Simulation summary

K2MgBrClI2 [Immm] | HSE06 (remark: doubtful: the cell and its end members may not have kept one structure) | energy of mixing from K2MgCl2I2 and K2MgBr2I2 in the I4/mmm structure 0.569 meV/atom